Calculations on PdCu₂Ag (space group P4/mmm) (constrained to the PdCu₂In lattice) with MS2 yield a Fermi velocity averaged over the Fermi surface of 7.137 10⁵ m/s. With r2SCAN, we obtain for Sr2Mn2OSe2F2 (space group I4/mmm) (at 12 GPa) (remark: without LO-TO splitting) a highest-frequency Γ mode without LO–TO splitting of 508 cm^-1.